compound, case, functional, remark, adsorption energy before reaction (negative if bound) [eV], reaction energy (from the separated reactants to the separated products) [eV], "reaction energy (from the separated reactants to the separated products, at the best site found) [eV]", "reaction energy (from the separated reactants to the adsorbed products, before desorption) [eV]", desorption energy of the gaseous product [eV]
low-cristobalite SiO2(101) carrying 4.9 single (Q³) SiOH groups per 100 Å², "reaction Zr-O-H* + ZrCl4 → Zr-O-ZrCl3* + HCl (next cycle's ligand exchange; following O-H* + ZrCl4 → O-ZrCl3* + HCl and then O-ZrCl3* + H2O → O-ZrCl2(OH)* + HCl and then O-ZrCl2(OH)* + H2O → O-ZrCl(OH)2* + HCl and then O-ZrCl(OH)2* + H2O → O-Zr(OH)3* + HCl; the grafted Zr is bonded to one O and one OH of the surface), computational cell spanning 1.63 nm^2", r2SCAN+rVV10, not checked against measurements, -1.97, -0.46, -0.72, -0.82, 0.37